Calculated properties

r2SCAN gives tetragonal potassium tetrafluoroargentate(III) in I4/mcm a bulk elastic modulus of 28 GPa.

r2SCAN predicts that monoclinic ordered YGa0.5Al0.5 in P21/m has a bulk elastic modulus of 68 GPa.

r²SCAN+rVV10 predicts that cubic SrCaAuBi in F-43m has a bulk elastic modulus of 44 GPa.

r2SCAN predicts that tetragonal HfNi9Al2 in P4/mmm has a bulk elastic modulus of 201 GPa.

r2SCAN gives Hf2CTe in P63/mmc a bulk elastic modulus of 150 GPa.

r2SCAN predicts that hexagonal TmCuPb in P63mc has a bulk elastic modulus of 80 GPa.

r2SCAN gives trigonal AgMnIrO6 in P-31c a bulk elastic modulus of 107 GPa.

r²SCAN+U+rVV10 gives trigonal titanium dibromide in P-3m1 a bulk elastic modulus of 20 GPa.

r2SCAN predicts that tetragonal YPt7P2 in I4/mmm has a bulk elastic modulus of 205 GPa.

r2SCAN gives YNb2Al4 in I4/mmm a bulk elastic modulus of 120 GPa.

r2SCAN gives cubic ScTiIrCu in F-43m a bulk elastic modulus of 158 GPa.

r2SCAN predicts that α-AgF2 in Pbca has a bulk elastic modulus of 57 GPa.

r²SCAN+U predicts that monoclinic Sr2CoRuO6 in C2/m has a bulk elastic modulus of 163 GPa.

r²SCAN+rVV10 gives tetragonal Sr5Bi3F in I4/mcm a bulk elastic modulus of 34 GPa.

r2SCAN gives tetragonal Zr5MoZn4 in P4/mmm a bulk elastic modulus of 118 GPa.

r2SCAN gives orthorhombic PrNi3In6 in Pmmn a bulk elastic modulus of 87 GPa.

r2SCAN predicts that Ti4Ir2In5 in P2/m has a bulk elastic modulus of 114 GPa.

r2SCAN predicts that SrCa3Ni in Pm-3m has a bulk elastic modulus of 24 GPa.

r2SCAN gives tetragonal Pd9AlSn2 in P4/mmm a bulk elastic modulus of 171 GPa.

r²SCAN+U+rVV10 gives tetragonal Rb4Mn3Cl10 in I4/mmm a bulk elastic modulus of 31 GPa.

r2SCAN gives W2Rh5Ir in Amm2 a bulk elastic modulus of 324 GPa.

r²SCAN+rVV10 gives triclinic C8H8Cl2N4 in P-1 a bulk elastic modulus of 13 GPa.

r2SCAN gives tetragonal Mg4Ir2Au in I4/mmm a bulk elastic modulus of 107 GPa.

r2SCAN gives Ti4RhPd in P4/mmm a bulk elastic modulus of 162 GPa.

r2SCAN predicts that NASICON-type magnesium titanium phosphate has a bulk elastic modulus of 113 GPa.

r2SCAN gives orthorhombic Rh6AuIn5 in Cmmm a bulk elastic modulus of 176 GPa.

r²SCAN+rVV10 predicts that monoclinic PS2 in C2 has a bulk elastic modulus of 20 GPa.

r2SCAN gives Ti4Ga2CO in P-3m1 a bulk elastic modulus of 159 GPa.

r2SCAN predicts that CuIn2Ga8 in P4/mmm has a bulk elastic modulus of 52 GPa.

r2SCAN predicts that tetragonal Zr4FeZn in P4/mcc has a bulk elastic modulus of 100 GPa.

r2SCAN gives cubic tin(IV) selenite in Pa-3 a bulk elastic modulus of 41 GPa.

r2SCAN predicts that monoclinic Sr2In2Ge3 in C2/m has a bulk elastic modulus of 44 GPa.